DFT results

r2SCAN run on bismuth selenochloride (space group Pnma), (001) face, 7.8 Å film (remark: doubtful: it includes the strain energy of another functional's geometry) finished: surface energy σ = 0.1 J/m^2
PBEsol run on ordered Mg₀.₂₅Zn₀.₇₅O (space group P3m1) finished: enthalpy of formation = -1.8 eV/atom
PBEsol run on cerium monotelluride, slab cut parallel to the (110) plane, about 8 Å thick, with Bi for the outermost Ce finished: WF = 4.2 eV
r2SCAN run on potassium (space group Im-3m), (111) face, 16.6 Å film (remark: doubtful: the k-mesh, or the interpolation on it, may be too coarse) finished: DOS within ~0.2 eV of E_F = 0.864 states/eV per atom
PBE run on Mo₄S₃Se₄Te (space group Pm), Se-site As (As(Se)) (site 4 of 4), 1 in 8 (remark: doubtful: it includes the strain energy of another functional's geometry) finished: substitution energy = 1.4 eV
PBE run on cobalt nickel silicide (CoNiSi₂) (space group Pmn2₁), (100) face, 7.9 Å film finished: mean distance to the closest neighbouring atom = 2.236 Å, height difference between the highest and lowest nuclei in the film = 6.118 Å, minimum nearest-neighbour distance = 2.188 Å
MS2 run on Co₃Ag₃Cu₃InPd₂ (space group P3m1) (remark: doubtful: it includes the strain energy of another functional's geometry) finished: energy of mixing ΔE_mix (reference states: CoAgCuIn and CoAgCuPd, both in space group P3m1) = -44.28 meV atom⁻¹
MACE-MPA-0 (machine-learned potential) run on HfTiZr2O8 (space group C222) finished: cell volume per atom = 14 Å^3/atom
HSE06@PBE run on PbSnSeTe (space group R3m), (11-20) face, 8.9 Å film finished: calculated minimum vertical band gap = 1.317 eV
PBEsol run on Ir-Co compound IrCo₆ (space group C2/m), (100) face, 12.4 Å film finished: surface energy σ = 2.6 J/m^2
PBE run on rubidium lithium hydride (RbLi₂H₃) (space group P-3m1) finished: cell length a = 3.333 Å, unit-cell parameter c = 8.412 Å, density ρ = 2.100 g/cm^3, mean distance to the closest neighbouring atom = 2.313 Å, minimum nearest-neighbour distance = 2.222 Å
PBEsol run on Gd-Co-Ni compound GdCo₂Ni₃ (space group Cmmm) (remark: not the ground state) finished: net spin moment = 1.8 μ_B/atom